compound	case	theory	remark	niobium character of the conduction band edge [%]	exchange splitting of the conduction band minimum (minority minus majority spin) [eV]
rutile GeO2 (P42/mnm) with Nb on 4.17% of the Ge sites (1.5×10²¹ cm⁻³)	periodic array of neutral dopants, at the undoped r2SCAN lattice, no spin-orbit coupling	r2SCAN	not checked against measurements	0.6	0.007